Calculated properties

CsCuS (space group Cmcm), Cl at the S position, 1 of 12 replaced / DFT-r2SCAN (remark: doubtful: the cell isn't fully relaxed) / computed widest gap near the Fermi level: 1.066 eV / computed gap between filled and empty levels: 0.281 eV
Sc3In2Al3N8 (space group P2/m), neutral native N interstitial, 32-atom simulation cell / DFT-HSE06 / computed gap between filled and empty levels: 1.036 eV / net spin moment of the cell: 1 μB / largest spin moment on one atom: 0.240 μB
InGaO2 (space group R-3m), (11-20) surface, 9.0 Å film / r2SCAN+D3(BJ)-ATM (remark: doubtful: it includes the strain energy of another functional's geometry) / surface energy: 1.49 J/m2
Y2Au2Zn2Hg (space group C2/m) / DFT (LDA) / density of states within about 0.4 eV of the Fermi level: 0.548 states/eV per atom
Pu4SeS3 (space group Pm-3m), neutral vacancy on the Se sublattice, 32-atom simulation cell / DFT-PBEsol / density of states within about 0.4 eV of the Fermi level: 2.844 states/eV per atom / spin polarisation near the Fermi level: 85.98 % / net spin moment of the cell: 89.94 μB / largest spin moment on one atom: 4.939 μB
Sc3MnAl3Si2 (space group P31m), Ge substituting for Si, 1 in 6 / DFT-r2SCAN (remark: not the ground state) / lattice constant a: 6.616 Å / lattice constant c: 4.033 Å / mean distance from the doped site to its 9 nearest neighbours: 2.759 Å / change in volume per atom: 0.226 %
HfZrSbAs (space group P-6m2) / HSE12 / density of states within about 0.4 eV of the Fermi level: 0.218 states/eV per atom
Ge4C (space group P-1), Bi at the Ge position (site 1 of 4), 1 of 24 replaced / DFT-r2SCAN / density of states within about 0.4 eV of the Fermi level: 0.113 states/eV per atom
K2NaIrCl6 (space group I4/m), neutral interstitial H atom, 30-atom simulation cell / DFT-r2SCAN / largest shift of a host atom: 0.908 Å
W2P3 (space group C2/m), As at the P position (site 1 of 3), 1 of 18 replaced / DFT-PBEsol / density of states within about 0.4 eV of the Fermi level: 0.358 states/eV per atom
FrLuS2 (space group P63/mmc), (11-20) surface, 4.0 Å film / HSE12 (remark: doubtful: it includes the strain energy of another functional's geometry) / surface energy: 0.30 J/m2
Au5Zn2Ga2 (space group C2/m), (100) slab, 13.8 Å thin film / DFT-HSE06 / computed band gap: 0.00 eV
NaH3O2 (space group Pbca), neutral vacancy on the O sublattice (3-fold site), relative to the pure elements, supercell of 48 atoms / SevenNet-l3i5+D3(BJ) (machine-learned potential) / formation energy: 3.93 eV
Pt2NiZn (space group P4/mmm), neutral interstitial H atom, 32-atom simulation cell / DFT-r2SCAN / largest shift of a host atom: 0.120 Å
ZrSn2PtSe8 (space group C2), free-standing 2D crystal, 2-layer slab / r2SCAN+rVV10 / hole mass (harmonic mean over directions): 0.632 m_e
Cr2Pd2C (space group R-3m), (10-11) slab, 4.8 Å thin film / DFT-HSE06 / computed band gap: 0.00 eV
Zr4NiGa (space group I422), (100) slab, 10.0 Å thin film / DFT (LDA) / density of states within about 0.2 eV of the Fermi level: 1.313 states/eV per atom
AgPb2ClBr4 (space group C2/m), (100) slab, 11.9 Å thin film / DFT-PBEsol / ionization energy: 6.35 eV
LaAuCu2, (11-20) slab, thickness: approx. 9 Å, indexing: ordered cell, substitution: Ag for outermost Au / DFT-r2SCAN / work function: 3.63 eV
TaMo4S10 (space group Cm), neutral S vacancy (site 5 of 10), 30-atom cell, from the pure elements / rVV10 / formation energy: 3.03 eV
TaW7As8 (space group Cm) / SevenNet-l3i5 (machine-learned potential) / bulk modulus: 166 GPa
HgSbAs (space group R3m), (11-20) slab, 7.8 Å thin film / DFT-PBEsol / electron affinity: 4.10 eV
ZrTiCu (space group P4/nmm), Ag at the Ti position, 1 of 8 replaced / DFT-PBEsol / density of states within about 0.4 eV of the Fermi level: 0.944 states/eV per atom
HfPt4S2Se8, Sb at the Se position (site 6 of 8) in a sheet, 1 of 16 replaced / DFT-HSE06 (remark: doubtful) / work function: 5.80 eV